First-principles data

r²SCAN+rVV10 gives an N(Si)2 dangling-bond defect near the interfaces of Si3N4 with the polar faces of GaN (3.3 Å into the amorphous Si3N4 from interface 2, the N face, (000-1), of GaN against Si3N4, total charge 0, reaction: N• + H2 → N-H + H) (remark: one path at one site in one model; not checked against measurements) an E(separated products) − E(separated reactants) of 0.37 eV.
RPBE predicts that Ge dangling bond back-bonded to two Ge and one O near the GeO2/Ge(001) interface (0.9 Å into the Ge from interface 1, total charge 0, reaction: Ge-H + HCl → Ge-Cl + H2) (remark: one path at one site in one model; not checked against measurements) has an E(separated products) − E(separated reactants) of 0.63 eV.
r2SCAN predicts that As_2O≡Ga• near Al2O3 on cation-terminated In0.5Ga0.5As(001) (0.5 Å into the In0.5Ga0.5As from interface 1, the upper cation-terminated (001) face of In0.5Ga0.5As against Al2O3, total charge 0, reaction: Ga• + HCl → Ga-Cl + H) (remark: one path at one site in one model; an end point may not be fully relaxed; not checked against measurements) has an E(separated products) − E(separated reactants) of 0.51 eV.
r2SCAN predicts that Si dangling bond back-bonded to two Si and one O near the HfO2/Si(001) interface (0.6 Å into the Si from interface 2, the lower (001) face of Si against HfO2, total charge 0, reaction: Si• + HCl → Si-Cl + H) (remark: one path at one site in one model; not checked against measurements) has an E(separated products) − E(separated reactants) of 0.38 eV.
r²SCAN+rVV10 gives a Ge dangling bond (backed by two Si and one Ge) near the interface of SiO2 on relaxed Si0.5Ge0.5(001) (1.4 Å into the Si0.5Ge0.5 from interface 1, total charge 0, reaction: Ge• + HF → Ge-F + H) (remark: one path at one site in one model; not checked against measurements) an E(separated products) − E(separated reactants) of 1.20 eV.
RPBE predicts that a Ga dangling bond (backed by three N) near the interface of SiO2 on the polar faces of Al0.25Ga0.75N (0.6 Å into the Al0.25Ga0.75N from interface 1, the metal face, (0001), of Al0.25Ga0.75N against SiO2, total charge 0, reaction: Ga• + H2 → Ga-H + H) (remark: one path at one site in one model; not checked against measurements) has an E(separated products) − E(separated reactants) of 1.53 eV.
LC-ωPBE gives a Si dangling bond (backed by three Si, a centre of the Pb family) near the interface of SiO2 on Si(001), model 2 (1.1 Å into the Si from interface 1, total charge 0, reaction: Si• + H2 → Si-H + H) (remark: one path at one site in one model; the same calculation in HSE06 missed its lab check) an E(separated products) − E(separated reactants) of 1.04 eV.